DFT results

amorphous SiO2 with 4.1 OH per nm², reaction O-H* + MoCl5 → O-MoCl4* + HCl at a full inhibitor layer of trimethoxy(phenyl)silane (bound by SiPh(OMe)3 + H* → SiC8H11O2* + CH4O; 2.1 per nm²), 1.45 nm² cell by r2SCAN+rVV10 (remark: not checked against measurements; an unconfirmed saddle; one patch of a glass that a learned potential made; the slab has a lower form) => E_TS relative to the separated reactants 0.10 eV, transition-state energy relative to the adsorbed state 0.78 eV, change in transition-state energy on inhibition, inhibited minus uninhibited, most favourable site on each surface 0.52 eV